DFT results

N3 Rb1 Ti2 (P-3m1) (gap: HSE06, wavelength: 589, thickness: 500) was studied in r2SCAN with independent particles and HSE06's gap, where absorption reaches 1 per μm (remark: by direct transitions alone, 0.63 eV above the indirect gap), where its threshold energy hν for an absorption coefficient of 1 per micron equals 2.43 eV.
Ag1 Bi2 Rb4 Sn1 (Pma2) was studied in r2SCAN+rVV10, where its heat of formation equals -0.37 eV per atom.
C2 O6 Sn1 Sr1 (R3m) was studied in HSE, where its calculated minimum direct band gap equals 4.50 eV and its calculated fundamental gap including spin–orbit effects equals 3.71 eV.
Within r2SCAN+D4, GeNCl (Pmmn) is found to have a D<sub>calc</sub> of 4.23 g/cm³ and a formation energy ΔE<sub>cp</sub> relative to the most competing phases of 264 meV per atom.
Within r²SCAN, K1 Ni2 P2 Sr1 (P-3m1) is found to have a V/N of 20.7 A^3/atom.
Within r2SCAN+rVV10, Ag3 F6 P1 (P-31m) is found to have a V/N of 13.6 A^3/atom.
sodium peroxide (Na<sub>2</sub>O<sub>2</sub>) (Cmce) was studied in r2SCAN+rVV10, where its D<sub>calc</sub> equals 2.58 g/cm³, its formation energy ΔE<sub>cp</sub> relative to the most competing phases equals 14 meV per atom and its cohesive energy of the solid equals 3.21 eV per atom. When Na2O2 (hexagonal, P-62m) is measured, the density is 2.55 g/cm³.
Ag1 Ba2 H1 O4 (Cm) was studied in r²SCAN, where its heat of formation equals -1.73 eV per atom.
Within HSE, Li2MgGe (F-43m) is found to have a magnetic moment of 0.00 μ_B/atom.
Within HSE, Na1 O3 Pa1 (R-3) is found to have a calculated bandgap of 5.21 eV.
zircon-type ScVO4 (I41/amd) was studied in GGA-PBEsol, where its electronic contribution to the dielectric constant equals 5.10, its lowest optical phonon frequency at Γ equals 99 cm-1, its highest zone-centre phonon wavenumber with the longitudinal-optical (LO) correction equals 957 cm-1 and its negative-permittivity bandwidth in the 770–1250 cm⁻¹ range equals 139 cm-1.
Na2PdH6 (Fm-3m) was studied in r²SCAN, where its conduction-band density of states effective mass equals 0.92 m0, its electron effective mass in the lightest direction equals 0.44 m0, its effective electron mass m<sub>n</sub>* in the direction of largest mass equals 0.44 m0, its CB to CB+1 separation ΔE at the CBM k-point equals 3.84 eV, its m*<sub>DOS</sub>,h equals 8.70 m0 and its smallest principal effective mass of holes equals 1.12 m0.
Ba2 Ge3 Pt1 (Imm2) was studied in r²SCAN, where its heat of formation equals -0.71 eV per atom.
Bi2 Pb3 Te6 (R-3m) was studied in r2SCAN+rVV10, where its magnetic moment equals 0.00 μ_B/atom.
Ti2NbC3 (P63/mmc) was studied in PBEsol with the coupling to phonons, where its Sommerfeld constant γ equals 10.92 mJ/(mol K²).
Within an optimally tuned hybrid (PBE-based), Ba2 O6 Te1 Zn1 (Fm-3m) is found to have a tuned short-range Hartree–Fock exchange fraction of 24.4 % and a Wannier spread Ω of the orbital used for tuning of 1.33 Å².